First-principles data

Crystal  Space group  Functional  Remark  Heat of formation [eV atom⁻¹]
AsBK<sub>3</sub>P  Cc  BEEF-vdW  -  -0.42
Y3Sc2GaN6  C2/m  LDA  doubtful: it includes the strain energy of another functional's geometry  -1.82